Calculated properties

## trigonal GaInSb2 in P3m1
PBE results
remark: doubtful
elastic tensor component C44: 18.49 GPa
ν_H: 0.256
Vickers hardness predicted by an empirical model: 3.386 GPa
longitudinal acoustic velocity (polycrystalline average): 3.574 km s⁻¹
transverse sound velocity v_t of the polycrystalline aggregate: 2.046 km s⁻¹
Debye temperature from elastic constants: 210.6 K

## monoclinic SSb4Te5 in Pm
PBE+D3(BJ) results
a: 7.277 Å
lattice parameter b: 4.209 Å
unit-cell parameter c: 10.17 Å
ρ: 6.340 g cm⁻³
mean distance to the closest neighbouring atom: 2.913 Å
conventional unit-cell parameter β: 103.3 °